Simulation summary

| formula | symmetry | theory | remark | result |
|---|---|---|---|---|
| YSc2GaN4 | Pmmm | mBJ | - | directional harmonic mean hole mass ⟨1/mh*⟩⁻¹ 0.474 m0 |
| Cs2RbBr3F6 | C2/m | PBEsol+D3(BJ) | - | directional harmonic mean hole mass ⟨1/mh*⟩⁻¹ 3.144 m0 |
| In3GaSe3S | Cm | PBEsol+D3(BJ) | - | directional harmonic mean hole mass ⟨1/mh*⟩⁻¹ 0.185 m0 |
| K2SF4Cl2 | I4/m | r2SCAN meta-GGA | - | directional harmonic mean hole mass ⟨1/mh*⟩⁻¹ 1.340 m0 |
| CdSbCl | P2_1/m | optB88-vdW | - | directional harmonic mean hole mass ⟨1/mh*⟩⁻¹ 0.621 m0; isotropic shear modulus μ (Hill approximation) 10.98 GPa; VRH Young's modulus 28.56 GPa; νH 0.300 |
| TlSeS | P2_1/c | r2SCAN meta-GGA | - | directional harmonic mean hole mass ⟨1/mh*⟩⁻¹ 0.468 m0 |
| LiBS2 | I-42d | rev-vdW-DF2 | - | directional harmonic mean hole mass ⟨1/mh*⟩⁻¹ 0.489 m0 |
| AgAlSnTe2S2 | C2 | BEEF-vdW | - | directional harmonic mean hole mass ⟨1/mh*⟩⁻¹ 0.794 m0; enthalpy of mixing ΔH_mix from the I-4 end members AgAlSnTe4 and AgAlSnS4 17.56 meV/atom |
| CdZn2SeTe2 | P2 | r2SCAN meta-GGA | doubtful | directional harmonic mean hole mass ⟨1/mh*⟩⁻¹ 0.337 m0 |
| ordered HgSe0.5S0.5 | P1 | r2SCAN+D3(BJ) | - | directional harmonic mean hole mass ⟨1/mh*⟩⁻¹ 1.017 m0; maximum zone-centre phonon frequency ω_max of the modelled cell 335.7 cm^-1; enthalpy of mixing ΔH_mix from the P3221 end members HgSe and HgS 5.504 meV/atom |
| MgHg2Zn2Te5 | R3m | r2SCAN+D3(BJ)-ATM | - | directional harmonic mean hole mass ⟨1/mh*⟩⁻¹ 0.154 m0 |
| Na3WO3F3 | R3 | r2SCAN meta-GGA | doubtful | directional harmonic mean hole mass ⟨1/mh*⟩⁻¹ 9.051 m0 |